Computed values

Q: What does HSE06 on r2SCAN geometries give for a Ga atom (bonded to 4 O; 3.97 Å from the defect) at interstitial H (charge -1; as a hydroxyl; nearest metals Zn at 2.5 Å, In at 2.5 Å, In at 2.6 Å, Zn at 2.6 Å and In at 3.6 Å) in reduced-density amorphous InGaZnO4 (ρ = 5.24 g cm⁻³) (remark: such values missed their lab check; a learned potential made the glass; metals trap two of the electrons, and in HSE06 such forms are almost never as stable as charge +1; includes a lasting rearrangement of the glass)?
A: The C_Q(⁷¹Ga) is -14.3 MHz.